Simulation summary

surface reaction cyclo[CH(SiCl)CHCHCHCH]* → (C5H5)* + SiCl* over the Si-terminated (110) plane of Mo5Si3 | optB88-vdW//rev-vdW-DF2 (remark: the same calculation in rev-vdW-DF2 missed its lab check) | activation energy from the adsorbed reactant: 0.78 eV
reaction Ru(EtCp)(dmpd)* → Ru(EtCp)* + dmpd* on Ru(0001) precovered with 3.8 NH per nm², 1.59 nm² cell, dmpd: 2,4-dimethylpentadienyl | r2SCAN+rVV10//rev-vdW-DF2 (remark: the same calculation in rev-vdW-DF2 missed its lab check on clean surfaces' barriers; the barrier may be too high, as the path starts above the reactants' lowest state; the path may rise further; only an estimate, as no saddle converged) | activation energy from the adsorbed reactant: 1.58 eV | saddle-point energy with respect to the gaseous reactant: 0.35 eV
decomposition of surface-bound SiH(CH3)3 to surface-bound Si(CH3)3 and H on Mo(110) with 10.7 coadsorbed O atoms per nm², simulation cell of 1.12 nm² in the surface plane | r2SCAN+rVV10//rev-vdW-DF2 (remark: the same calculation in rev-vdW-DF2 missed its lab check on clean surfaces' barriers; the layer has a lower arrangement that the search missed; the barrier may be too high, as the path starts above the reactants' lowest state; the saddle has no imaginary mode on a rigid slab) | activation energy from the adsorbed reactant: 0.93 eV
elementary step CHCHO* + * → C2H2* + O* on Ir(100) | optB88-vdW//rev-vdW-DF2 (remark: the same calculation in rev-vdW-DF2 missed its lab check) | activation energy from the adsorbed reactant: 0.92 eV
O2 dissociation (O2* → 2 O*) on Rh(211) with 1.7 preadsorbed Cp ligands per nm², simulation cell of 1.78 nm² in the surface plane | RPBE//rev-vdW-DF2 (remark: it may split as it lands; the search may have missed a lower arrangement of the layer) | activation energy from the adsorbed reactant: 0.20 eV
the reaction CH3C(CH2)OH* → CH3C(CH)OH* + H* on Al-terminated NiAl(100) | RPBE//rev-vdW-DF2 (remark: further bonds break past the saddle) | activation energy from the adsorbed reactant: 1.55 eV | saddle-point energy with respect to the gaseous reactant: 0.23 eV
the reaction SiH2I2* → SiH2I* + I* on Si-terminated TaSi2(10-12) precovered with 6.5 I per nm², 1.53 nm² cell | RPBE//rev-vdW-DF2 (remark: the surface itself rearranges; an adsorbed state may be short-lived; it may split as it lands; the barrier may be far too high, as the path may not begin at the reactant's lowest pose; the layer rearranges into a higher form than its reference, and a lower one may exist; the search may have missed a lower arrangement of the layer; the reactant is unbound in this method, so this means little) | activation energy from the adsorbed reactant: 3.48 eV
the reaction Al(CH3)Cl* → AlCl* + CH3* on Al/Cu-terminated θ-CuAl2(101) | RPBE//rev-vdW-DF2 | activation energy from the adsorbed reactant: 0.63 eV
reaction Al(N(CH3)2)2(MeCp)* → Al(N(CH3)2)2* + (MeCp)* on Al-terminated D023-ZrAl3(110) | RPBE//rev-vdW-DF2 | activation energy from the adsorbed reactant: 0.37 eV | saddle-point energy with respect to the gaseous reactant: -0.64 eV
the reaction CH3CNHCH2* → CH3CNHCH* + H* on Co/Si-terminated CoSi2(110) | optB88-vdW//rev-vdW-DF2 (remark: the same calculation in rev-vdW-DF2 missed its lab check) | activation energy from the adsorbed reactant: 0.77 eV
reaction SiH3N(CH3)2* → SiH2N(CH3)2* + H* on Si-terminated MnP-type RhSi(011) (axes b < a < c) precovered with 3.8 CH2CHCH2 per nm², simulation cell of 1.58 nm² in the surface plane | RPBE//rev-vdW-DF2 (remark: the layer rearranges into a higher form than its reference, and a lower one may exist; an adsorbed state may be short-lived; it may split as it lands; the layer has a lower arrangement that the search missed; the reactant is unbound in this method, so this means little) | activation energy from the adsorbed reactant: 0.03 eV
reaction CO* → C* + O* on Al-terminated RuAl(100) precovered with 11.2 CO per nm², simulation cell of 1.07 nm² in the surface plane | RPBE//rev-vdW-DF2 (remark: the surface itself rearranges) | activation energy from the adsorbed reactant: 3.35 eV | saddle-point energy with respect to the gaseous reactant: 3.37 eV
SiH4* dissociation to SiH3* + H* on the (112) face of Si-terminated tetragonal WSi2 carrying 4.8 CH3 per nm², simulation cell of 1.24 nm² in the surface plane | r2SCAN+rVV10//rev-vdW-DF2 (remark: the same calculation in rev-vdW-DF2 missed its lab check on clean surfaces' barriers; the saddle is mainly another motion than the bond's breaking) | activation energy from the adsorbed reactant: 0.73 eV | ETS − E(separately adsorbed products): 1.16 eV | saddle-point energy with respect to the gaseous reactant: 0.55 eV
OH* → H* + O* step on HfSi(210) terminated by Si (axes b < c < a) | r2SCAN+rVV10//rev-vdW-DF2 (remark: the same calculation in rev-vdW-DF2 missed its lab check) | activation energy from the adsorbed reactant: 1.20 eV
Hf(NH3)F4(a) → HfF4(a) + NH3(a), HfN(100), Hf/N termination | r2SCAN+rVV10//rev-vdW-DF2 (remark: the same calculation in rev-vdW-DF2 missed its lab check) | activation energy from the adsorbed reactant: 1.03 eV
splitting of chemisorbed AlFI into adsorbed AlI and a fluorine adatom on Al-terminated Ni2Al3(10-11) | optB88-vdW//rev-vdW-DF2 (remark: the same calculation in rev-vdW-DF2 missed its lab check) | activation energy from the adsorbed reactant: 0.37 eV